[r2SCAN] Ag₂Tl₂S₃Te (P1): calculated energy band gap = 0.00 eV
[r2SCAN] In₅P₂AsSb₂ (Cm), P-site Si (Si_P), on 1 of 6 sublattice sites: unit-cell parameter a = 7.584 Å, lattice constant b = 22.03 Å, c-axis lattice parameter = 4.368 Å, mean dopant-site bond length (CN = 4) = 2.578 Å, volumetric strain based on volume per atom = 0.167 %